Computed values

According to r2SCAN meta-GGA, monoclinic LaGaWO6 in P21/c, monoclinic has a calculated density of 6.97 g cm⁻³, an energy above the lowest-energy combination of other phases of 48 meV atom⁻¹ and a cohesive energy of 6.26 eV per atom.

According to r2SCAN meta-GGA, Ca2Sc2O5 in C2/m has a calculated density of 3.74 g cm⁻³, an energy above the lowest-energy combination of other phases of 45 meV atom⁻¹ and a cohesive energy of 6.48 eV per atom.

According to r2SCAN+U, orthorhombic Ca2TiF6 in Pmmn, orthorhombic has a calculated density of 3.51 g cm⁻³ and an energy above the lowest-energy combination of other phases of 9 meV atom⁻¹.

According to r2SCAN meta-GGA, orthorhombic Ir3MoO8 in Immm, orthorhombic has a calculated density of 10.26 g cm⁻³, a cohesive energy of 5.38 eV per atom and a density of states at the Fermi energy of 0.293 per eV per atom.

At the r2SCAN+U level, monoclinic CuAuCrO5 in C2/m, monoclinic shows a calculated density of 4.24 g cm⁻³ and an energy above the lowest-energy combination of other phases of 139 meV atom⁻¹.

At the r2SCAN meta-GGA level, orthorhombic Ca2HfOS3 in Pnnm, orthorhombic (no spin) shows a calculated density of 3.99 g cm⁻³ and a cohesive energy of 5.58 eV per atom.

According to r2SCAN+rVV10, monoclinic Zn3NiTe5 in P21, monoclinic has a calculated density of 6.24 g cm⁻³, an energy above the lowest-energy combination of other phases of 64 meV atom⁻¹, a cohesive energy of 2.87 eV per atom and a density of states at the Fermi energy of 0.22 per eV per atom.

At the r2SCAN meta-GGA level, trigonal Ti2Mn2FeSb in P-3m1, trigonal shows a calculated density of 7.01 g cm⁻³, a cohesive energy of 4.03 eV per atom and a density of states at the Fermi energy of 0.51 per eV per atom.

At the r2SCAN meta-GGA level, tetragonal V3Fe5Zn2 in I4/mmm, tetragonal shows a calculated density of 6.78 g cm⁻³, an energy above the lowest-energy combination of other phases of 243 meV atom⁻¹, a cohesive energy of 3.91 eV per atom and a density of states at the Fermi energy of 0.50 per eV per atom.

At the r2SCAN meta-GGA level, Ti3MnFe4Co4Si4 in Fm-3m shows a calculated density of 7.09 g cm⁻³, an energy above the lowest-energy combination of other phases of 54 meV atom⁻¹, a cohesive energy of 5.10 eV per atom and a density of states at the Fermi energy of 0.52 per eV per atom.

According to r2SCAN meta-GGA, orthorhombic Fe2Al5Ge3 in Cmc21, orthorhombic has a calculated density of 5.11 g cm⁻³, an energy above the lowest-energy combination of other phases of 174 meV atom⁻¹, a cohesive energy of 3.88 eV per atom and a density of states at the Fermi energy of 0.26 per eV per atom.

According to r2SCAN+rVV10, trigonal Ni2HfZrS6 in P312, trigonal has a calculated density of 5.17 g cm⁻³, an energy above the lowest-energy combination of other phases of 81 meV atom⁻¹ and a cohesive energy of 5.30 eV per atom.

At the r2SCAN meta-GGA level, orthorhombic SrAgAl in Pnma, orthorhombic shows a calculated density of 4.99 g cm⁻³, an energy above the lowest-energy combination of other phases of 25 meV atom⁻¹, a cohesive energy of 3.02 eV per atom and a density of states at the Fermi energy of 0.35 per eV per atom.

According to r2SCAN meta-GGA, trigonal calcium perchlorate in P-3, trigonal has a calculated density of 2.26 g cm⁻³, an energy above the lowest-energy combination of other phases of 103 meV atom⁻¹ and a cohesive energy of 3.16 eV per atom. Experiment gives Ca(ClO4)2 (Pbca) a density of 2.651 g/cm³ (298 K).

At the r2SCAN+U level, trigonal bismuth uranate in P-3m1, trigonal shows a calculated density of 9.98 g cm⁻³ and an energy above the lowest-energy combination of other phases of 23 meV atom⁻¹.

At the r2SCAN meta-GGA level, MgZn3Se4 in P-43m shows a calculated density of 4.71 g cm⁻³, an energy above the lowest-energy combination of other phases of 14 meV atom⁻¹ and a cohesive energy of 3.02 eV per atom.